r2SCAN predicts that a hydrogen–vacancy defect pair (H_i–Vac_Ca) in cubic calcium difluoride has a transition level above valence band (0/-1) of 0.52 eV.